Q³ α-cristobalite SiO₂(101) surface (4.9 SiOH nm⁻²), band of the O-H stretch of weakly hydrogen-bonded OH bonded to Si (2 modes per cell) at the reacting site after the step O-H* + HfCl4 → O-HfCl3* + HCl, supercell cross-section 1.6 nm² by GGA-PBEsol (remark: the product may have lower forms) -> mean length of the stretching bonds 0.978 Å
(2×1)-reconstructed Si(100) surface with each dimer capped by one OH and one H and all OH on the same side of the row, band of the O-H stretch of hydrogen-bonded OH bonded to Si (one mode per cell) at the reacting site before the step O-H* + O-MoO2Cl* → (O)2MoO2* + HCl (earlier: MoO2Cl2 binds at O-H and loses Cl as HCl), supercell cross-section 1.2 nm² by GGA-PBEsol (remark: another conformer than in r2SCAN+rVV10) -> mean length of the stretching bonds 0.995 Å
hydroxylated hexagonal La2O3(0001), with 10.0 OH per nm², band of the symmetric La-O stretch of OH bonded to Hf and two La (one mode per cell) at the reacting site after the step O-H* + O-HfCl3* → (O)2HfCl2* + HCl (earlier: HfCl4 binds at O-H and loses Cl as HCl), 1.2 nm² cell by rev-vdW-DF2 (remark: one of several forms of this termination; the product may have lower forms) -> mean length of the stretching bonds 2.476 Å
ruthenium(0001) carrying a quarter monolayer of oxygen in hcp hollows, (2×2), band of the C-C stretch of CH bonded to two C and Pt (mixed with the bend of CH bonded to two C and Pt; the 3rd highest in wavenumber of 4 such; one mode per cell) at the reacting site after the step Pt(MeCp)Me3 → C9H15Pt* + H* (Pt(MeCp)Me3 dissociates at a C-H bond of the ring's methyl), supercell cross-section 1.0 nm² by GGA-PBEsol (remark: the product may have lower forms) -> mean length of the stretching bonds 1.457 Å
a-InGaZnO₄ (6.9 OH/nm²), band of the C-C stretch of CH3 bonded to C (mixed with the rock of CH3 bonded to C; skeletal bend at C bonded to three C and N; the highest in wavenumber of 3 such; 2 modes per cell) at the reacting site before the step O-H* + O-SiH2(NHtBu)* → (O)2SiH2* + tBuNH2 (earlier: SiH2(NHtBu)2 binds at O-H and loses NHtBu as tBuNH2), supercell cross-section 1.2 nm² by rev-vdW-DF2 (remark: one small patch, and a learned potential made the glass) -> mean length of the stretching bonds 1.535 Å
β-Si3N4(0001) with 6.0 NH2 and 6.0 NH per nm², band of the Si-N stretch of NH2 bonded to Si (mixed with the motion of the slab's own bonds; one mode per cell) at the reacting site after the step N-HfCl3* + N2H4 → N-HfCl2(NHNH2)* + HCl (earlier: HfCl4 binds at N-H and loses Cl as HCl), 1.5 nm² cell by GGA-PBEsol (remark: the product may have lower forms) -> mean length of the stretching bonds 1.712 Å
aminated m-HfO₂(001) (bridging NH₂: 3.8 nm⁻², bridging OH: 3.8 nm⁻²), band of the Mo-O stretch of O bonded to Mo (one mode per cell) at the reacting site after the step N-H* + MoO2Cl2 → N-MoO2Cl* + HCl, supercell cross-section 1.1 nm² by GGA-PBEsol (remark: the product may have lower forms) -> mean length of the stretching bonds 1.683 Å
OH/H-terminated AlN(101̄0) (one OH on each surface Al, one H on each surface N), band of the C-H stretch of CH3 bonded to N (mixed with the antisymmetric C-H stretch of CH3 bonded to N; the 2nd highest in wavenumber of 3 such; one mode per cell) at the reacting site after the step O-H* + Hf(NMe2)4 → O-Hf(NMe2)3* + HNMe2, supercell cross-section 0.9 nm² by GGA-PBEsol (remark: the product may have lower forms) -> mean length of the stretching bonds 1.113 Å